First-principles data

When one Hf atom on free-standing monolayer 1T-TiS2 with two S vacancies, one in each face and as close as they can be is calculated with HSE06+rVV10 on r²SCAN+rVV10 geometries (remark: the same calculation in r2SCAN+rVV10 missed its lab check; the empty opening is metastable), the energy relative to the free atom (at the transition state for passing through) is -5.92 eV and the energy relative to an adatom on the pristine sheet (at the transition state for passing through) is 0.25 eV.
When one In atom on free-standing monolayer 1H-MoS2 with two S vacancies, one in each face and as close as they can be, at 4% biaxial tension is calculated with HSE06+rVV10 on r²SCAN+rVV10 geometries (remark: the same calculation in r2SCAN+rVV10 missed its lab check; the saddle is unconfirmed), the energy relative to the free atom (at the transition state for passing through) is -2.20 eV and the energy relative to an adatom on the pristine sheet (at the transition state for passing through) is -0.01 eV.
We ran RPBE-D3(0) on r²SCAN+rVV10 geometries on one B atom on a free-standing trigonal-prismatic (1H) WS₂ monolayer with one missing S in each face at the closest possible spacing (remark: r2SCAN+rVV10 missed the one such barrier measured; bonds of the sheet break open; partly strain, at r2SCAN+rVV10's lattice constant) and found that its energy relative to the free atom (at the transition state for passing through) is -4.29 eV and its energy relative to an adatom on the pristine sheet (at the transition state for passing through) is -2.26 eV.
We ran rev-vdW-DF2 on r²SCAN+rVV10 geometries on one S atom on freestanding h-BN monolayer with a 4-atom nanopore (one N and its 3 nearest neighbours missing) (remark: r2SCAN+rVV10 missed the one such barrier measured; bonds of the sheet break open; the top is no saddle, but the path's highest minimum; partly strain, at r2SCAN+rVV10's lattice constant) and found that its energy relative to the free atom (at the transition state for passing through) is -5.76 eV and its energy relative to an adatom on the pristine sheet (at the transition state for passing through) is -4.79 eV.
We ran RPBE on r²SCAN+rVV10 geometries on single Zr atom on freestanding pristine monolayer InSe (remark: the same calculation in r2SCAN+rVV10 missed its lab check; may not be converged; the highest hop lies on one face, not in the crossing) and found that its energy relative to the free atom (at the transition state for passing through) is -1.84 eV.
When single Ca atom on free-standing ML 1H-WS₂ with an in-plane S divacancy, both vacancies in the top face at adjacent sites is calculated with rev-vdW-DF2 on r²SCAN+rVV10 geometries (remark: the same calculation in r2SCAN+rVV10 missed its lab check), the energy relative to the free atom (at the transition state for passing through) is 3.69 eV and the energy relative to an adatom on the pristine sheet (at the transition state for passing through) is 4.55 eV.
We ran HSE06-D3(BJ) on r²SCAN+rVV10 geometries on one C atom on a free-standing trigonal-prismatic (1H) WSe₂ monolayer with one missing Se in each face at the closest possible spacing (remark: r2SCAN+rVV10 missed the one such barrier measured; bonds of the sheet break open; partly strain, at r2SCAN+rVV10's lattice constant) and found that its energy relative to the free atom (at the transition state for passing through) is -8.25 eV.
When one O atom on free-standing monolayer h-BN with a four-atom hole (one N and its three neighbours) whose 6 rim atoms are replaced by O is calculated with rev-vdW-DF2 on r²SCAN+rVV10 geometries (remark: r2SCAN+rVV10 missed the one such barrier measured; the top is that of leaving the landing site, not of the opening itself; changing places with one of the sheet's atoms may be far easier; partly strain, at r2SCAN+rVV10's lattice constant), the energy relative to the free atom (at the transition state for passing through) is -0.14 eV, the energy relative to ½ O2 (at the transition state for passing through) is 2.92 eV and the energy relative to an adatom on the pristine sheet (at the transition state for passing through) is 1.79 eV.